Computed values

According to rev-vdW-DF2, SiI3CH2CHCH2(ads) → SiI2CH2CHCH2(ads) + I(ads) on CoSi2(110) with mixed Co/Si termination (remark: not checked against measurements) has a reaction energy with each species adsorbed separately of -1.60 eV. At the rev-vdW-DF2 level, the reaction Hf(cyclo[CCHCHCHCH])(Cp)* → Hf(Cp)* + cyclo[CCHCHCHCH]* on Hf/N-terminated HfN(100) (remark: this method puts whole depositions too far uphill) shows a reaction energy with each species adsorbed separately of 1.20 eV. According to RPBE//rev-vdW-DF2, the NiSi(010) surface step CH2CNH(ad) → CH2CN(ad) + H(ad) (Ni/Si-terminated, cell edges b < a < c) (remark: not checked against measurements) has a reaction energy with each species adsorbed separately of 0.43 eV. According to rev-vdW-DF2//r2SCAN+rVV10, the reaction F* + H* → HF(g) (recombinative desorption) at neighbouring atoms of two dimers in one row (Ge-F and Ge-H) on Ge(001)-(2×1), bare except at the reaction site (surface cell area 2.56 nm²) (remark: not checked against measurements) has a ΔE to the non-interacting products (reaction energy) of 1.05 eV, a reaction energy with products still adsorbed of 0.96 eV and an energy needed to release the adsorbed product into the gas phase of 0.09 eV. According to r2SCAN+rVV10//rev-vdW-DF2, the reaction CHC(CH)O* → CHCO* + CH* on Al/Ru-terminated RuAl(110) (remark: not checked against measurements; the slab's lower magnetic state isn't used) has a reaction energy with each species adsorbed separately of -0.77 eV. According to RPBE//rev-vdW-DF2, the reaction CH3OH* → CH3O* + H* on Rh(211) precovered with 2.8 CH2CHCH2 per nm² (1.07 nm² cell) (remark: not checked against measurements) has a reaction energy with each species adsorbed separately of -0.05 eV. According to r2SCAN+rVV10//rev-vdW-DF2, CH2C(CH)N* → CH2CN* + CH* on the Al/Cu-terminated η2-CuAl(001) surface, indexed with b < c < a (remark: not checked against measurements; the surface itself rearranges) has a reaction energy with each species adsorbed separately of -0.32 eV. According to RPBE//rev-vdW-DF2, the reaction NH3* + Cl* → NH2* + HCl* on Al-terminated D023-ZrAl3(110) (remark: not checked against measurements) has a reaction energy with each species adsorbed separately of 0.94 eV. According to r2SCAN on r2SCAN+rVV10 geometries, the reaction La-O + HBr → La-Br + H-O of one molecule with one La-O bond in amorphous La2O3 network (attack at La 6-fold coordinated by O, leaving O 3-fold coordinated by La at 105° and 114° to the reacting bond, one 2.36 Å bond chosen for low product energy) (remark: the same calculation in r2SCAN+rVV10 missed its lab check on reaction energies; a learned potential made the glass; other bonds change too; the search is unsure in glasses with a metal; the molecule falls apart with no barrier; the attacked bond doesn't fully break) has an energy change on reaction, starting from the free gas and the gas-free glass (negative when favoured) of -2.45 eV. According to rev-vdW-DF2 on r2SCAN+rVV10 geometries, the reaction Si-H + H2S → Si-SH + H2 of one molecule with one Si-H bond in hydrogenated amorphous silicon carbide (a-SiC:H, 42 at.% H, Si40C44H60 cell) (one site selected for low TS energy, d(Si–H) = 1.5 Å, attacked Si with 1 H and 3 C neighbors, leaving H with 1 Si) (remark: the same calculation in r2SCAN+rVV10 missed its lab check on reaction energies; the glass is a bond-switching model) has a final-state energy relative to the free reactant molecule and pristine glass (by-product in the gas phase, negative if exoergic) of -0.48 eV. At the HSE06-D3(BJ)//r2SCAN+rVV10 level, the reaction AsH3(g) + CH3* → AsH2* + CH4(g) (exchange with a surface group; the molecule's H atom bonds to the surface group's C atom, and the rest of the molecule stays on the surface) at a surface Ga atom at the trench's edge on otherwise bare β2(2×4)-reconstructed GaAs(001) surface (neighbouring As site occupied by H, cell area 2.55 nm²) (remark: not checked against measurements) shows an overall reaction energy, from separated reactants to separated products of -0.51 eV, a reaction energy for the lowest-energy site found, between separated reactants and separated products of -1.07 eV and an energy of the adsorbed products relative to the separated reactants, before desorption of -0.79 eV. At the r2SCAN on r2SCAN+rVV10 geometries level, the reaction Ge-S + NH3 → Ge-NH2 + H-S of one molecule with one Ge-S bond in amorphous GeS2 network (for one representative 2.23 Å Ge–S bond, attacked Ge coordinated by 4 S, leaving S by 2 Ge, Ge–S–Ge angle 109°) (remark: the same calculation in r2SCAN+rVV10 missed its lab check on reaction energies; a learned potential made the glass; other bonds change too) shows an energy change on reaction, starting from the free gas and the gas-free glass (negative when favoured) of 0.74 eV. According to optB88-vdW//rev-vdW-DF2, the reaction Ru(PF3)* → Ru* + PF3* on Ru(0001) precovered with 5.9 CO per nm² (1.02 nm² cell) (remark: this method puts whole depositions too far uphill; a bond is so stretched that an adsorbate may be little more than its pieces; a ligand is bound by another atom than usual) has a reaction energy with each species adsorbed separately of -0.20 eV. At the HSE06-D3(BJ)//r2SCAN+rVV10 level, the reaction O-H* + O-Zr(NEt2)3* → (O)2Zr(NEt2)2* + HNEt2 (later ligand exchange; following O-H* + Zr(NEt2)4 → O-Zr(NEt2)3* + HNEt2; the grafted Zr is bonded to two O of the surface) on hydroxylated monoclinic ZrO2 (-111) with a bridging OH density of 4.5 nm⁻² (1.33 nm² surface cell) (remark: not checked against measurements) shows a reaction energy at the most stable site found, to the separated products of 0.68 eV and a ΔE_rxn to the adsorbed products, prior to product desorption of 0.72 eV. At the rev-vdW-DF2 level, the reaction Si3H8* → SiH3SiH2* + SiH3* on Si-terminated IrSi(011) (axes b < a < c) precovered with 7.6 Si per nm² (1.57 nm² surface supercell) (remark: not checked against measurements) shows a reaction energy with each species adsorbed separately of -1.11 eV. At the ωB97M-V//r2SCAN+rVV10 level, the reaction O-Zr(NEtMe)3* + OH → O-Zr(NEtMe)2(OH)* + NEtMe (ligand's substitution by a radical; following O-H* + Zr(NEtMe)4 → O-Zr(NEtMe)3* + HNEtMe; the grafted Zr is bonded to one O and one OH of the surface) on α-cristobalite SiO2(101) with 4.9 single silanols per nm² (1.63 nm² cell) (remark: not checked against measurements) shows an overall reaction energy, from separated reactants to separated products of -1.64 eV. According to rev-vdW-DF2, CH2CCHC* dissociation to CHCCHC* + H* at the (100) surface of iridium (remark: not checked against measurements) has a reaction energy with each species adsorbed separately of -0.61 eV. At the rev-vdW-DF2 on r2SCAN+rVV10 geometries level, the reaction La-O + H2S → La-SH + H-O of one molecule with one La-O bond in amorphous La2Si2O7 (at one 2.43 Å bond picked as typical, with the attacked La bonded to 6 O, and the leaving O to 1 Si and 2 La at angles of 116° and 136° to the bond) (remark: the same calculation in r2SCAN+rVV10 missed its lab check on reaction energies; a learned potential made the glass; other bonds change too; the search is unsure in glasses with a metal; the attacked bond doesn't fully break) shows an energy change on reaction, starting from the free gas and the gas-free glass (negative when favoured) of 1.40 eV. At the r2SCAN+rVV10 level, the etch step (*Si)3CH + OH(g) → (*Si)3C• + H2O(g) (OH• taking H) on monolayer-H-covered 4H-SiC(000-1), one H per top-layer C atom (surface unit cell of 0.98 nm²) (remark: not checked against measurements; on the hexagonally stacked one of this polytype's two terraces) shows a net reaction energy including product desorption, relative to the separated reactants of -0.88 eV, a ΔE from separated reactants to adsorbed products, prior to desorption of -1.20 eV and an energy of the desorbed gaseous product relative to its adsorbed state of 0.32 eV. At the optB88-vdW//rev-vdW-DF2 level, the Langmuir–Hinshelwood step acac(a) + CH3CH2OH(a) → Hacac(a) + CH3CH2O(a) over Cu(111) (Hacac: acetylacetone (enol), acac: acetylacetonate) (remark: not checked against measurements) shows a reaction energy with each species adsorbed separately of -0.17 eV. According to RPBE//rev-vdW-DF2, SiBr3CH3(a) → SiBr2CH3(a) + Br(a) on the Si-terminated (110) face of Mo5Si3 (remark: not checked against measurements; an adsorbed state has a lower form, perhaps behind a barrier) has a reaction energy with each species adsorbed separately of -0.93 eV. According to RPBE//rev-vdW-DF2, the reaction CH3C(O)2CHC(CH3)O* → CH3C(CH)O* + CH3C(O)O* on Pt(111) (remark: not checked against measurements) has a reaction energy with each species adsorbed separately of -1.78 eV. According to rev-vdW-DF2, the SiBrN(CH3)2* → SiN(CH3)2* + Br* elementary reaction on Si-terminated ZrSi2 ((021) facet, axes c < a < b) (remark: not checked against measurements) has a reaction energy with each species adsorbed separately of -0.86 eV. According to r2SCAN+rVV10, the reaction GaCl(g) + NH2* → NH(GaHCl)* (insertion in a surface bond) at a surface In atom on otherwise H-covered InN(0001) (H on three top atoms in four, a neighbouring In bears H, 1.30 nm² cell) (remark: not checked against measurements; other bonds change too; the surface rearranged as it relaxed) has a reaction energy relative to the separated reactants of -1.25 eV. According to RPBE//rev-vdW-DF2, loss of the acetylacetonate ligand from Al(acac)(CH3)* giving Al(CH3)* + acac* on Al-terminated Ni2Al3(10-11) (acac: acetylacetonate) (remark: this method puts whole depositions too far uphill) has a reaction energy with each species adsorbed separately of 0.17 eV. According to optB88-vdW//rev-vdW-DF2, the elementary step H2O* → OH* + H* on the Al/Cu-terminated θ-CuAl2(101) surface (remark: not checked against measurements) has a reaction energy with each species adsorbed separately of -0.96 eV. At the RPBE//r2SCAN+rVV10 level, the etch step *GaCl + Cl2(g) → *GaCl-Cl + Cl (on 1 N), where Cl is shared with Ga (Cl2 splitting its Cl-Cl bond; once the site has reacted with 1 Cl2) on bare GaN(10-10) (0.99 nm² cell) (remark: not checked against measurements; other bonds change too; the product is barely a minimum; the product isn't quite the equation's) shows a reaction energy from the separated reactants to the product of -1.37 eV. At the RPBE//r2SCAN+rVV10 level, the reaction O-H* + ZnEt2 → O-ZnEt* + C2H6 (first ligand exchange) on hydroxylated rutile SnO2(110) with 4.7 terminal OH and 4.7 μ-OH per nm² (surface cell area 1.29 nm²) (remark: not checked against measurements; sensitive to the slab's thickness) shows an overall reaction energy, from separated reactants to separated products of -0.83 eV, a reaction energy for the lowest-energy site found, between separated reactants and separated products of -1.20 eV, an energy of the adsorbed products relative to the separated reactants, before desorption of -0.68 eV and an energy needed to release the adsorbed product into the gas phase of -0.15 eV. According to r2SCAN+rVV10//rev-vdW-DF2, HCOOH(a) → HCOO(a) + H(a) on the Mo(321) surface with a preadsorbed chlorine density of 7.2 atoms/nm² (1.11 nm² surface supercell) (remark: not checked against measurements; the layer rearranges into a higher form than its reference, and a lower one may exist) has a reaction energy with each species adsorbed separately of -0.79 eV. According to r2SCAN+rVV10, the reaction Cl* + H* → HCl(g) (recombinative desorption) at two bonded surface atoms (In-Cl and P-H) on InP (110) surface, otherwise clean (surface cell area 1.47 nm²) (remark: not checked against measurements) has a ΔE to the non-interacting products (reaction energy) of 1.53 eV, a reaction energy with products still adsorbed of 1.16 eV and an energy needed to release the adsorbed product into the gas phase of 0.36 eV. According to r2SCAN+rVV10//rev-vdW-DF2, SiBrCH3* → CH3* + SiBr* on the Si-terminated HfSi(210) surface (b < c < a) (remark: not checked against measurements) has a reaction energy with each species adsorbed separately of 0.86 eV. At the HSE06-D3(BJ)//r2SCAN+rVV10 with a ωB97M-V cluster correction level, the etch step (*Ge)(*Si)SiCl2 + HCl(g) → (*Ge)SiCl3 + *SiH (HCl breaking the Si-Si back bond; once the site has reacted with 1 HCl) on Cl/Si0.5Ge0.5(100)-(2×1) at a coverage of one Cl on each dimer atom (1.22 nm² supercell) (remark: not checked against measurements; includes the strain of a crowded layer; one random arrangement of the alloy; other bonds change too) shows a reaction energy from separated reactants to product of -0.81 eV.